| Formula | Case | Functional | Remark | Result |
|---|---|---|---|---|
| gas-phase reaction Rh(hfac)(cod) + H2 → RhH(cod) + Hhfac | cod: 1,5-cyclooctadiene, hfac: hexafluoroacetylacetonato | ωB97M-V//PBE0-D3(BJ) | not checked against measurements; the saddle lies below the separated products; oxidative addition wasn't searched | activation enthalpy at 298 K (one step, from separated reactants) 111.8 kJ/mol; Gibbs energy of activation at 298 K and 1 bar (one step, from separated reactants) 143 kJ/mol; Gibbs energy of activation at 500 K and 1 bar (one step, from separated reactants) 166 kJ/mol; Gibbs energy of activation at 700 K and 1 bar (one step, from separated reactants) 191 kJ/mol |
| the gas-phase ligand exchange SiH2I2 + SiH2Cl2 → SiHClI2 + SiH3Cl | - | r2SCAN-D4//ωB97X-D3(BJ) | not checked against measurements | activation enthalpy at 298 K (from separated reactants, singlet path) 159.5 kJ/mol |
| the gas-phase reaction GeH3(OMe) → GeH4 + HCHO | - | ωB97M-V//PBE0-D3(BJ) | not checked against measurements; a structure keeps a stray imaginary mode | activation enthalpy at 298 K (one step) 279.1 kJ/mol; Gibbs energy of activation at 298 K and 1 bar (one step) 281 kJ/mol; Gibbs energy of activation at 500 K and 1 bar (one step) 282 kJ/mol; Gibbs energy of activation at 700 K and 1 bar (one step) 284 kJ/mol |
| Ga(CH<sub>3</sub>)<sub>3</sub> + SiCl<sub>4</sub> → Ga(CH<sub>3</sub>)<sub>2</sub>Cl + SiCl<sub>3</sub>CH<sub>3</sub> (gas-phase ligand exchange) | - | r2SCAN-D4//ωB97X-D3(BJ) | not checked against measurements | activation enthalpy at 298 K (from separated reactants, singlet path) 97.7 kJ/mol |
| gas-phase reaction Pt(MeCp)Me3 + H2O → PtMe3(OH) + MeCpH | - | r2SCAN-D4//PBE0-D3(BJ) | not checked against measurements; the saddle lies below the separated products; the barrier from the reactants' complex may be much higher | activation enthalpy at 298 K (one step, from separated reactants) 63.4 kJ/mol |
| gas-phase reaction MoO(NMe2)4 → Mo(O)H(NMe2)3 + MeN=CH2 | - | ωB97M(2)//PBE0-D3(BJ) | not checked against measurements | activation enthalpy at 298 K (one step) 170.1 kJ/mol |
| gas-phase ligand-exchange reaction RuF5 + Si2H6 → RuHF4 + SiH3SiH2F | - | ωB97M-V//ωB97X-D3(BJ) | not checked against measurements | activation enthalpy at 298 K (from separated reactants, quartet path) -61.0 kJ/mol |
| the gas-phase reaction Mg(OEt)2 → Mg(OH)(OEt) + C2H4 | - | ωB97M(2)//PBE0-D3(BJ) | not checked against measurements | activation enthalpy at 298 K (one step) 259.0 kJ/mol |
| gas-phase reaction Sc(NHMe)3 → ScH(NHMe)2 + HN=CH2 | - | ωB97M-V//PBE0-D3(BJ) | not checked against measurements; the saddle lies below the separated products | activation enthalpy at 298 K (one step) 127.0 kJ/mol; Gibbs energy of activation at 298 K and 1 bar (one step) 128 kJ/mol; Gibbs energy of activation at 500 K and 1 bar (one step) 129 kJ/mol; Gibbs energy of activation at 700 K and 1 bar (one step) 130 kJ/mol |
| gas-phase reaction AsBr3 + H2O → AsBr2(OH) + HBr | - | ωB97M-V//PBE0-D3(BJ) | not checked against measurements; the barrier from the reactants' complex may be much higher | activation enthalpy at 298 K (one step, from separated reactants) 60.6 kJ/mol; Gibbs energy of activation at 298 K and 1 bar (one step, from separated reactants) 103 kJ/mol; Gibbs energy of activation at 500 K and 1 bar (one step, from separated reactants) 133 kJ/mol; Gibbs energy of activation at 700 K and 1 bar (one step, from separated reactants) 162 kJ/mol |
| gas-phase reaction WO2Cl2 + H2 → WO2HCl + HCl | - | ωB97M(2)//PBE0-D3(BJ) | not checked against measurements | activation enthalpy at 298 K (one step, from separated reactants) 147.1 kJ/mol |
| gas-phase reaction SiH3Cl → SiHCl + H2 | - | rev-vdW-DF2//PBE0-D3(BJ) | the same calculation in ωB97M-V missed its lab check on main-group barriers | activation enthalpy at 298 K (one step) 229.9 kJ/mol |
| bimolecular gas-phase addition step NH<sub>3</sub> + MoOCl<sub>3</sub> → Mo(NH<sub>2</sub>)(OH)Cl<sub>3</sub> | - | ωB97M-V//ωB97X-D3(BJ) | not checked against measurements | activation enthalpy at 298 K (from separated reactants, doublet path) 98.5 kJ/mol |
| gas-phase reaction Mo(CH2CHCH2)4 → Mo(CH2CHCH2)2(CH2CHCH) + CH3CHCH2 | - | ωB97M-V//PBE0-D3(BJ) | this method missed its lab check on main-group barriers | activation enthalpy at 298 K (one step) 231.0 kJ/mol |
| the gas-phase reaction SiCl3(NEtMe) → SiCl3(NHMe) + C2H4 | - | ωB97M(2)//PBE0-D3(BJ) | not checked against measurements | activation enthalpy at 298 K (one step) 307.2 kJ/mol |
| abstraction ScCl<sub>3</sub>(g) + CH<sub>3</sub>(g) → ScCl<sub>2</sub>(g) + CH<sub>3</sub>Cl(g) | - | r2SCAN-D4//ωB97X-D3(BJ) | the same calculation in ωB97M-V missed its lab check on activation energies; the saddle lies below the separated products | activation enthalpy at 298 K (from separated reactants, doublet path) 73.5 kJ/mol |
| reaction of SiH(CH<sub>3</sub>)<sub>3</sub> with HI to form SiHI(CH<sub>3</sub>)<sub>2</sub> and CH<sub>4</sub> in the gas phase | - | r2SCAN-D4//ωB97X-D3(BJ) | the same calculation in ωB97M-V missed its lab check on activation energies | activation enthalpy at 298 K (from separated reactants, singlet path) 121.5 kJ/mol |
| gas-phase reaction AlH2Cp → AlH + CpH | - | r2SCAN-D4//PBE0-D3(BJ) | the same calculation in ωB97M-V missed its lab check on main-group barriers; the saddle lies below the separated products; a bond opens before this saddle, over an unknown barrier | activation enthalpy at 298 K (one step) 196.4 kJ/mol |
| gas-phase reaction SnH3(NiPr2) → SnH4 + iPrN=CMe2 | - | ωB97M(2)//PBE0-D3(BJ) | not checked against measurements | activation enthalpy at 298 K (one step) 243.1 kJ/mol |
| SiHCl<sub>3</sub> + AlI<sub>3</sub> → SiCl<sub>3</sub>I + AlHI<sub>2</sub> (gas-phase ligand exchange) | - | r2SCAN-D4//ωB97X-D3(BJ) | not checked against measurements | activation enthalpy at 298 K (from separated reactants, singlet path) 83.5 kJ/mol |
| the gas-phase reaction In(OtBu)3 → In(OH)(OtBu)2 + Me2C=CH2 | - | ωB97M-V//PBE0-D3(BJ) | not checked against measurements | activation enthalpy at 298 K (one step) 248.6 kJ/mol; Gibbs energy of activation at 298 K and 1 bar (one step) 240 kJ/mol; Gibbs energy of activation at 500 K and 1 bar (one step) 235 kJ/mol; Gibbs energy of activation at 700 K and 1 bar (one step) 229 kJ/mol |
| gas-phase reaction Al(CH3CH(CH3)O)(N(CH3)2)2 → AlH(CH3CH(CH3)O)(N(CH3)2) + CH3NCH2 | - | r2SCAN-D4//PBE0-D3(BJ) | the same calculation in ωB97M-V missed its lab check on main-group barriers; the saddle lies below the separated products | activation enthalpy at 298 K (one step) 161.2 kJ/mol |
| gas-phase reaction Hf(vinyl)4 → HfH(vinyl)3 + C2H2 | - | CCSD(T)//ωB97M-V | not checked against measurements; the saddle lies below the separated products | activation enthalpy at 298 K (one step) 169.9 kJ/mol |
| gas-phase reaction Si2H6 + NH3 → SiH2(SiH3)(NH2) + H2 | - | ωB97M(2)//PBE0-D3(BJ) | not checked against measurements; the barrier from the reactants' complex may be much higher | activation enthalpy at 298 K (one step, from separated reactants) 167.9 kJ/mol |
| gas-phase reaction Zn(NMe2)2 + H2O → Zn(NMe2)(OH) + HNMe2 | - | r2SCAN-D4//PBE0-D3(BJ) | not checked against measurements; the saddle lies below the separated products; the reactants first form a complex; the barrier from the reactants' complex may be much higher | activation enthalpy at 298 K (one step, from separated reactants) -37.8 kJ/mol |
| the gas-phase reaction HfCp2Cl2 + Si(OH)2(OSiH3)2 → Hf(OSi(OH)(OSiH3)2)CpCl2 + CpH | second reactant: a molecular model of a geminal silanol; surface modeled: silica | PBE0-D3(BJ)//ωB97X-D3(BJ) | not checked against measurements | activation enthalpy at 298 K (from separated reactants, singlet path) 30.8 kJ/mol |
| gas-phase reaction MoOBr4 + NH3 → MoOBr3(NH2) + HBr | - | CCSD(T)//ωB97M-V | not checked against measurements; the barrier from the reactants' complex may be much higher | activation enthalpy at 298 K (one step, from separated reactants) 47.8 kJ/mol |
| gas-phase reaction Bi(vinyl)3 → BiH(vinyl)2 + C2H2 | - | CCSD(T)//PBE0-D3(BJ) | not checked against measurements; a lower saddle may have been missed | activation enthalpy at 298 K (one step) 266.4 kJ/mol |
| gas-phase reaction Si(CH3)3(OCH3) + Si(OCH3)(OSiH3)3 → Si(CH3)3(OSi(OSiH3)3) + CH3OCH3 | second reactant: a molecular model of a methoxy group; surface modeled: silica | ωB97M-V//ωB97X-D3(BJ) | not checked against measurements | activation enthalpy at 298 K (from separated reactants, singlet path) 295.9 kJ/mol |
| gas-phase protolysis IrCp(CO)2 + N2H4 → Ir(NH2NH)(CO)2 + CpH | - | r2SCAN-D4//ωB97X-D3(BJ) | the same calculation in ωB97M-V missed its lab check on activation energies | activation enthalpy at 298 K (from separated reactants, singlet path) 76.0 kJ/mol |
| gas-phase reaction Pb(OiPr)4 → PbH(OiPr)3 + Me2CO | - | r2SCAN-D4//PBE0-D3(BJ) | not checked against measurements | activation enthalpy at 298 K (one step) 155.2 kJ/mol |
| gas-phase reaction Al(dmap)3 + H2O → Al(OH)(dmap)2 + Hdmap | dmap: 1-dimethylamino-2-propoxo | r2SCAN-D4//PBE0-D3(BJ) | not checked against measurements; the barrier from the reactants' complex may be much higher | activation enthalpy at 298 K (one step, from separated reactants) 11.7 kJ/mol |